Simulation summary

BaMgMo2O8 in P-3m1 was studied in r²SCAN shifted to the HSE06 gap, where its refractive index at 589 nm (across c) equals 1.89 and its refractive index at 589 nm (along c) equals 1.88.

Cr2Ti3SnP6O24 in P1 was studied in r²SCAN+U, where its electrons per atom (filled shells, Cr 3d) equals 4.3, its band centre from the valence band top (filled shells, Cr 3d) equals -2.16 eV, its electrons per atom (filled shells, Ti 3d) equals 2.0, its band centre from the valence band top (filled shells, Ti 3d) equals -4.59 eV, its electrons per atom (filled shells, Sn 5s) equals 0.6 and its band centre from the valence band top (filled shells, Sn 5s) equals -11.08 eV.